Calculated properties

When a neutral H interstitial in KAgZrF6 (P312) (27-atom cell) is calculated with r2SCAN+rVV10, the net magnetic moment of the simulation cell (spin only) is 1 μ_B and the largest single-site spin moment (m$_{max}$) is 0.263 μ_B.
When Cd$_{Cu}$ in CuAlSe$_2$ (copper aluminum selenide) (P4$_2$/m) (1 in 8) is calculated with HLE16, the net magnetic moment of the simulation cell (spin only) is 0.996 μ_B and the largest single-site spin moment (m$_{max}$) is 0.315 μ_B.
When neutral V$_{La}$ in CaLaPTe (R3m) (28-atom cell) is calculated with HSE06 (remark: doubtful), the net magnetic moment of the simulation cell (spin only) is 3 μ_B.
When D019 MoCo$_3$ is calculated with HSE12s, the net magnetic moment of the simulation cell (spin only) is 37.67 μ_B and the largest single-site spin moment (m$_{max}$) is 2.103 μ_B.
We ran r²SCAN on Si$_{P}$ in RbAlPH (P6$_3$mc) (1 in 18) and found that its net magnetic moment of the simulation cell (spin only) is 1 μ_B and its largest single-site spin moment (m$_{max}$) is 0.337 μ_B.
When S$_{Cl}$ (3-fold site) in alpha-Y$_2$NCl$_3$ (1 in 12) is calculated with r²SCAN, the net magnetic moment of the simulation cell (spin only) is 1 μ_B and the largest single-site spin moment (m$_{max}$) is 0.709 μ_B.
We ran r2SCAN+rVV10 on Sn$_{Sb}$ in LiTl$_2$SbCl$_6$ (C2/m) (1 in 4) and found that its net magnetic moment of the simulation cell (spin only) is 1 μ_B and its largest single-site spin moment (m$_{max}$) is 0.304 μ_B.
When Bi$_{Te}$ (site 5 of 7) in Cd$_5$Zn$_2$Te$_7$ (R3m) (1 in 21) is calculated with HLE17 (remark: doubtful: the moment doesn't fit the electron count, so bands are partly filled on this k-mesh), the net magnetic moment of the simulation cell (spin only) is 0.844 μ_B and the largest single-site spin moment (m$_{max}$) is 0.262 μ_B.
When Mn$_{Cu}$ in delafossite copper(I) gallium oxide (R$\bar{3}$m) (25% Mn) is calculated with r2SCAN+rVV10, the net magnetic moment of the simulation cell (spin only) is 4.032 μ_B and the largest single-site spin moment (m$_{max}$) is 3.587 μ_B.
When Ca$_{K}$ in K$_2$Ag$_2$TiSe$_4$ (C222) (1 in 8) is calculated with PBEsol, the net magnetic moment of the simulation cell (spin only) is 1 μ_B and the largest single-site spin moment (m$_{max}$) is 0.267 μ_B.
We ran LDA on a neutral Ca vacancy in CaZnSi2N4 (I-4) (40-atom cell) and found that its net magnetic moment of the simulation cell (spin only) is 1.999 μ_B and its largest single-site spin moment (m$_{max}$) is 0.156 μ_B.
When neutral H$_{i}$ in Fr$_2$CdSe$_2$ (Ibam) (30-atom cell) is calculated with v2-sregTM, the net magnetic moment of the simulation cell (spin only) is 1 μ_B.